Calculated properties

At the PBEsol ΔSCF on r2SCAN+rVV10 geometries level, a C atom (bonded to 3 H and N; one of 6 alike) of intact adsorbed ZrCp(NMe2)3 on clean Ir(111) surface (θ = 0.98 nm⁻²) (remark: its lab check passed, but had no case like this; at best metastable, as a reacted form is lower) shows a binding energy of the C 1s photoemission line (zero at the Fermi level, calibrated using one measured line) of 285.19 eV.